## 4H-SiC [P63mc], Pt on Si's site, 4H polytype, hexagonal (h) Si site, charge +2, no free-carrier scattering, 1e20 defects/cm³, averaged over directions
HSE06 (partly with r2SCAN force constants) + T-matrix and Boltzmann transport results
remark: the same calculation in r2SCAN missed its lab check on dopants that give free carriers; the defect's scattering is probably a little low; from a small supercell, whose images affect the defect strongly
phonon thermal conductivity at 300 K with defect-induced force-constant changes but no mass difference: 319 W m⁻¹ K⁻¹

## wurtzite aluminum nitride [#186], O<sub>N</sub>, charge state -1, off-center O, free-carrier scattering neglected, defect concentration 1×10²⁰ cm⁻³, directionally averaged
r2SCAN + T-matrix and Boltzmann transport results
remark: this method missed its lab check on dopants that give free carriers; the defect's scattering is probably a little low
phonon thermal conductivity at 300 K with defect-induced force-constant changes but no mass difference: 120 W m⁻¹ K⁻¹